HSEsol predicts that ScBa2O4 (I4/mmm) has an average DOS within approximately ±0.2 eV of the Fermi level of 0.651 states/eV per atom.

r2SCAN+SOC predicts that GaCuRhMg (Pmmm) has an average DOS within approximately ±0.2 eV of the Fermi level of 0.435 states/eV per atom and an avg. Fermi velocity v_F of 5.803 10⁵ m/s.

BEEF-vdW predicts that ordered In0.5Ga0.5 (P2_1/m) has an average DOS within approximately ±0.2 eV of the Fermi level of 0.467 states/eV per atom and an avg. Fermi velocity v_F of 10.34 10⁵ m/s.

vdW-DF2 predicts that TiTaWRu (P4mm) has an average DOS within approximately ±0.2 eV of the Fermi level of 0.681 states/eV per atom, an avg. Fermi velocity v_F of 4.143 10⁵ m/s, an isotropically averaged Drude plasma energy of 5.219 eV, an unscreened plasma energy in the basal plane of 5.446 eV, an intraband plasma energy for polarisation parallel to the c axis of 4.733 eV and a ρ_0λ averaged over transport directions of 10.37 10⁻¹⁶ Ω m².

TM predicts that NbTa2CN2 (Pm) (shear strain of +4.5% between the [100] and [010] directions) has an average DOS within approximately ±0.2 eV of the Fermi level of 0.227 states/eV per atom.

TM predicts that YAgAs (P63/mmc) (on the lattice of YPdAs) has an average DOS within approximately ±0.2 eV of the Fermi level of 0.544 states/eV per atom.

r2SCAN predicts that GaCo2Fe (Fm-3m) (+1.5% strain along the [111] axis, no transverse cell relaxation) has an average DOS within approximately ±0.2 eV of the Fermi level of 0.437 states/eV per atom, an avg. Fermi velocity v_F of 4.593 10⁵ m/s, a spin polarisation near the Fermi level of -15.83 %, a maximum local spin moment of 2.975 μB, an elastic strain energy of 3.114 meV atom⁻¹ and a σ (uniaxial, tension positive) of 5.489 GPa.

optPBE-vdW gives W4VRu (P4/mmm) an average DOS within approximately ±0.2 eV of the Fermi level of 0.945 states/eV per atom.

mBEEF gives InPt5 (P-62m) ((0001) plane strained biaxially by -1.6%) an average DOS within approximately ±0.2 eV of the Fermi level of 1.032 states/eV per atom, an elastic strain energy of 8.304 meV atom⁻¹ and a mean in-plane stress (negative in compression) of -5.472 GPa.

optB86b-vdW gives NiMn3 (Pm-3m) (remark: doubtful) an average DOS within approximately ±0.2 eV of the Fermi level of 1.381 states/eV per atom, an avg. Fermi velocity v_F of 2.702 10⁵ m/s, a G_VRH of 147.3 GPa, a VRH-averaged elastic modulus E of 376.5 GPa, a single-crystal elastic constant C11 of 406.2 GPa and a single-crystal elastic constant C12 of 221.0 GPa.

vdW-DF2 predicts that IrMoV2 (Fm-3m) has an average DOS within approximately ±0.2 eV of the Fermi level of 1.298 states/eV per atom.

PBEsol gives SrRu2GeP (I4mm) an average DOS within approximately ±0.2 eV of the Fermi level of 0.460 states/eV per atom, a G_VRH of 68.65 GPa, a VRH-averaged elastic modulus E of 166.2 GPa, a single-crystal elastic constant C11 of 226.4 GPa, a single-crystal elastic constant C12 of 90.12 GPa and a single-crystal elastic constant C13 of 53.92 GPa.